DFT results

When In_Ru in Ba2LaRuO6 (R-3) (1 in 4) is calculated with r²SCAN (remark: not the ground state; doubtful), the total spin magnetic moment of the cell is 7 Bohr magnetons.
We ran r²SCAN on Ti3Ni (P6_3/mmc) (remark: doubtful: it includes the strain energy of another functional's geometry) and found that its mixing energy relative to Ti and Ni in the P63/mmc structure is -78.03 meV/atom.
When Ti3Cu4Ge2 (P-62m) is calculated with r²SCAN, the formation energy per atom is -0.39 eV per atom.
When Ba5AuAg4 (110) (P4/mmm) (8.5 Å film) is calculated with HSE, the work function is 2.38 eV.
We ran MACE-MPA-0 (machine-learned potential) on Nb2CoAl3 (P63/mmc) and found that its average volume per atom is 15.0 Å3/atom.
When K4CuAgSb2 (C2/m) is calculated with SOGGA, the effective mass of electrons is 0.37 m_0.
When neutral Vac_Pu in PuCl3 (P6_3/m) (24-atom cell) is calculated with LDA+U, the total spin magnetic moment of the cell is 22.01 Bohr magnetons and the largest local magnetic moment (spin contribution) is 4.507 Bohr magnetons.
We ran r²SCAN on neutral Pt_Ga (5-fold site) in La2Pt4ZnGa3 (P-4m2) (30-atom cell) and found that its DOS within ~0.4 eV of EF is 0.573 states/eV per atom.
We ran GGA-PBEsol on Cd_Mg in CaMg2Y3 (P4/mmm) (1 in 8) and found that its a is 3.733 Å, its c is 12.61 Å, its average of the 8 shortest interatomic distances from the doping site is 3.211 Å and its relative change in mean atomic volume is -0.400 %.
We ran MS0 on MgP4 (P21/c) and found that its calculated largest Eg near the Fermi energy is 1.079 eV and its calculated ε(lowest unoccupied) − ε(highest occupied) is 1.079 eV.
When B_Si in SiWO5 (C2/c) (1 in 4) is calculated with HSE, the calculated largest Eg near the Fermi energy is 3.201 eV, the calculated ε(lowest unoccupied) − ε(highest occupied) is 0.262 eV, the total spin magnetic moment of the cell is 1 Bohr magnetons and the largest local magnetic moment (spin contribution) is 0.399 Bohr magnetons.
When Li2UN2 (11-20) (P-3m1) (6.9 Å film) is calculated with GGA-PBEsol, the mean nearest-neighbour distance is 2.044 Å, the film thickness (nucleus to nucleus) is 5.293 Å and the smallest interatomic separation is 1.966 Å.
When Au3CuIn (100) (Pmmn) (8.3 Å film) is calculated with r2SCAN+SOC, the calculated bandgap is 0.00 eV.
We ran HSE on WIr2Al8 (Immm) and found that its calculated bandgap is 0.00 eV.
We ran MGGAC on Al_Ga (next to 6 Cr, 4 Ga and 4 Mn) in Cr3MnGa2 (P4mm) (1 in 8) and found that its DOS within ~0.4 eV of EF is 0.710 states/eV per atom.
We ran r2SCAN+SOC on neutral Vac_Te in Pb4S2SeTe (Pm) (32-atom cell, from the pure elements) (remark: doubtful: it includes the strain energy of another functional's geometry) and found that its E_f is 1.54 eV.
When N substituting for C (site 1 of 4) in Ta5Nb3C8 (R-3m) (4.17% N) is calculated with BLYP, the DOS within ~0.4 eV of EF is 0.344 states/eV per atom.
We ran PET-OMat-S (machine-learned potential) on Fe_Rh in LiRhGa2 (Fm-3m) (1 in 8) and found that its substitution energy is 1.47 eV.
When BaAgZn2 (11-20) (R3m) (4.5 Å film) is calculated with LDA, the work function is 3.10 eV.
When P_S in Cd3SSe2 (Cc) (1 in 6) is calculated with HSE (remark: doubtful: a missing or small moment may come from starting with too little spin, or none), the calculated largest Eg near the Fermi energy is 1.390 eV, the calculated ε(lowest unoccupied) − ε(highest occupied) is 0.000 eV, the total spin magnetic moment of the cell is 0.000 Bohr magnetons and the largest local magnetic moment (spin contribution) is 0.000 Bohr magnetons.
When the (11-20) surface of CsYbS2 (R-3m) (4.0 Å film) is calculated with SCAN+rVV10 (remark: 4f levels left out), the CBM depth below vacuum is 1.89 eV.
We ran r2SCAN+SOC on Hf_Ti in Zr5TiN6 (P-3m1) (1 in 4) (remark: doubtful: it includes the strain energy of another functional's geometry) and found that its substitution energy is -0.19 eV.
We ran GGA-PBEsol on ScZrInGa (P4mm) (remark: without LO-TO splitting) and found that its highest phonon wavenumber at q = 0 (without LO–TO splitting) is 229 1/cm.
We ran HSE06+D3 on Hf2ZrS3Se3 (Cm) and found that its ΔE_mix vs. Cm HfSSe and Cm ZrSSe is -0.072 meV/atom.
When F_O (site 4 of 12) in BaPdI4O12 (P1) (8.33% F) is calculated with HSE (remark: doubtful: the result may have an error that comes from the set-up or the analysis), the largest local magnetic moment (spin contribution) is 0.164 Bohr magnetons.
When Ti3Ru4Al (100) (I4/mmm) (8.6 Å film) is calculated with HSE (remark: doubtful: it includes the strain energy of another functional's geometry), the surface energy γ is 2.94 J m⁻².
When neutral Sc_Al in YSc2Al (P4/mmm) (32-atom cell, from the pure elements) is calculated with SCAN+rVV10 (remark: doubtful: it includes the strain energy of another functional's geometry), the E_f is 1.56 eV.
We ran r²SCAN on a neutral C interstitial in RhCo3 (P63/mmc) (24-atom cell, Co-rich) and found that its E_f is 1.03 eV.
When La4Ti2N4TeS3 (Amm2) is calculated with GGA-PBEsol, the calculated bandgap is 0.25 eV.
When ZnAlGaSeTe3 (P1) is calculated with PET-OMat-S (machine-learned potential), the incompressibility is 31 GPa.
We ran PBEsol+DMFT on Si_Ge in Sc3NiGa3Ge2 (P31m) (1 in 6) and found that its maximum long-time d-shell magnetic moment in the paramagnetic phase is 0.084 Bohr magnetons and its largest instantaneous d-shell moment m_inst is 1.001 Bohr magnetons.
When NbAu6Zn (P4/mmm) is calculated with PBEsol+DMFT, the maximum long-time d-shell magnetic moment in the paramagnetic phase is 0.794 Bohr magnetons, the largest instantaneous d-shell moment m_inst is 1.976 Bohr magnetons and the quasiparticle mass enhancement is 1.323.